Computed values

When a (001)-oriented surface of intermetallic WAl12 (space group Im-3) (3.8 Å film) is calculated with GGA-PBE, the surface energy is 1.2 J/m2.
We ran GGA-PBEsol on a (110)-oriented surface of Cs2TiCl4Br2 (space group Imm2) (12.0 Å film) and found that its surface energy is 0.1 J/m2.
When a (100)-oriented surface of FeSeS (space group Pmn21) (8.6 Å film) is calculated with GGA-PBE (remark: doubtful: it includes the strain energy of another functional's geometry), the surface energy is 1.2 J/m2.
When a (001)-oriented surface of Ti2GeSi3 (space group P2/c) (8.6 Å film) is calculated with GGA-PBE (remark: doubtful: it includes the strain energy of another functional's geometry), the surface energy is 1.7 J/m2.
We ran MACE-MPA-0 (machine-learned potential) on a (101)-oriented surface of intermetallic Zr2Ga (space group I4/mcm) (8.4 Å film) and found that its surface energy is 1.6 J/m2.
We ran GGA-PBE on a (11-20)-oriented surface of delta-WN (space group P-6m2) (5.7 Å film) (remark: doubtful: it includes the strain energy of another functional's geometry) and found that its surface energy is 1.6 J/m2.
When a (11-20)-oriented surface of sodium indium sulfide NaInS2 (space group R-3m) (7.6 Å film) is calculated with MACE-MPA-0 (machine-learned potential), the surface energy is 0.4 J/m2.
We ran r²SCAN on a (100)-oriented surface of intermetallic CoNi6 (space group C2/m) (9.9 Å film) (remark: doubtful: it includes the strain energy of another functional's geometry) and found that its surface energy is 2.5 J/m2.